Within r2SCAN+rVV10, a C atom (in C5H13OSi; bonded to 3 H and C; one of 2 alike) of the adsorbed product of the step O-SiMe2(NMe2)* + iPrOH → O-SiMe2(OiPr)* + HNMe2 (earlier: SiMe2(NMe2)2 binds at O-H and loses NMe2 as HNMe2) on SiO2(101) (α-cristobalite, single SiOH: 4.9 nm⁻²) (coverage 0.61 per nm²) (remark: the product may have lower forms) is found to have a length of the C–H bond of 1.09 Å, an internuclear distance of the carbon-carbon bond of 1.51 Å and a z − z(top heavy atom of the adsorbate-free surface) of 1.5 Å.